SrBi2S6 in P-31m by TM => volume 27.6 Å³ per atom
(100) tetragonal AuCu₂Mg surface in I4/mmm, #139, 5.8 Å film by r2SCAN+SOC (remark: doubtful: it includes the strain energy of another functional's geometry) => surface energy per unit area 1.31 J/m^2
(010) orthorhombic Sn₇Y₃ surface in Cmmm, #65, 13.1 Å film by HSE06 hybrid DFT => D(E) averaged from about 0.2 eV below to about 0.2 eV above EF 0.558 states/eV per atom
tetragonal CdKNaS₄Sn in I-4, #82 by r2SCAN meta-GGA => volume 26.8 Å³ per atom
monoclinic Ga₂N₈Sc₅Y in Cm, #8, neutral nitrogen vacancy (V_N) (site 8 of 8), 48-atom cell by HSE06 hybrid DFT => theoretical largest gap near EF 0.844 eV, theoretical occupied-unoccupied gap 0.000 eV
(0001) trigonal Pd₂Se₆Te surface in P-31m, #162, 14.5 Å film by HISS (remark: doubtful: it includes the strain energy of another functional's geometry) => surface energy per unit area 0.08 J/m^2
(100) orthorhombic Au₂BiSn surface in Pmmn, #59, 11.0 Å film by HSE06 hybrid DFT (remark: doubtful) => D(E) averaged from about 0.2 eV below to about 0.2 eV above EF 0.337 states/eV per atom
(100) monoclinic CO₅Ti₄ surface in C2/m, #12, 12.2 Å film by LDA+U => D(E) averaged from about 0.2 eV below to about 0.2 eV above EF 0.324 states/eV per atom
hexagonal Mg₇RuY₃ in P6₃/mmc, #194, iridium on the ruthenium site (Ir_Ru), 1 in 4 by r2SCAN meta-GGA => lattice parameter a 10.22 angstrom, cell parameter along the c axis 6.044 angstrom, mean distance between the dopant and its 8 nearest neighbours 2.824 angstrom, volumetric strain based on volume per atom 0.135 %
monoclinic ordered CsCuCdSe₀.₅S₁.₅ in Cm, #8 by HSE06 hybrid DFT => theoretical Eg 3.00 eV
trigonal Cu₄GaPt in P-3m1, #164 by SG4 (remark: doubtful: it includes the strain energy of another functional's geometry) => enthalpy of formation -0.17 eV atom⁻¹
cubic Hf₄Ru₇Si₆ in Im-3m, #229 by vdW-DF2 => D(E) averaged from about 0.4 eV below to about 0.4 eV above EF 0.648 states/eV per atom
orthorhombic ordered Hg₀.₆Zn₀.₄Se₀.₂Te₀.₈ in Imm2, #44, neutral mercury vacancy (V_Hg) (site 2 of 3), 30-atom cell, from the pure elements by SevenNet-l3i5 (machine-learned potential) => E_form 0.78 eV
monoclinic Cu₆LaPd₆ in C2/m, #12, neutral interstitial nitrogen atom (Nᵢ), 26-atom cell, from the pure elements by N12 (remark: doubtful: it includes the strain energy of another functional's geometry) => E_form 1.63 eV
cubic ordered CuI₀.₇₅Cl₀.₂₅ in P-43m, #215, neutral chlorine vacancy (V_Cl), 32-atom cell, from the pure elements by PET-OMAD-S (machine-learned potential) => E_form 2.26 eV
(11-20) hexagonal N₂TaY surface in P6₃/mmc, #194, 7.9 Å film by r2SCAN meta-GGA => surface energy per unit area 2.33 J/m^2
ZrSi2C3 in Pmm2 by r2SCAN0 => theoretical largest gap near EF 1.727 eV, theoretical occupied-unoccupied gap 1.727 eV
CoNiInSb in P21, (100) surface, 14.6 Å film by HSE12s+SOC => D(E) averaged from about 0.2 eV below to about 0.2 eV above EF 0.325 states/eV per atom
orthorhombic MgNiTb in Cmcm, #63 by r2SCAN meta-GGA (remark: doubtful: it includes the strain energy of another functional's geometry) => enthalpy of formation -0.32 eV atom⁻¹
(100) tetragonal CaCo₂Si₂ surface in I4/mmm, #139, 9.6 Å film by HSE06 hybrid DFT => D(E) averaged from about 0.2 eV below to about 0.2 eV above EF 0.332 states/eV per atom
ZrMoN2 in P31m, (10-10) surface, 6.0 Å film by DFT (PBEsol) => surface energy per unit area 3.25 J/m^2
orthorhombic Nb₂NiSi₂ in Immm, #71 by r2SCAN+rVV10 => D(E) averaged from about 0.4 eV below to about 0.4 eV above EF 0.314 states/eV per atom
Sr4Ga2SiGeN2 in Pm by r2SCAN meta-GGA => density 4.411 g cm⁻³, average nearest-neighbor distance ⟨dNN⟩ 2.288 angstrom, lattice parameter a 6.916 angstrom, b-axis length 4.050 angstrom, cell parameter along the c axis 8.774 angstrom, conventional unit-cell parameter β 108.6 deg
HfTi4C5 in R-3m, neutral Ti vacancy (site 2 of 2), 40-atom cell by r2SCAN meta-GGA => D(E) averaged from about 0.4 eV below to about 0.4 eV above EF 0.244 states/eV per atom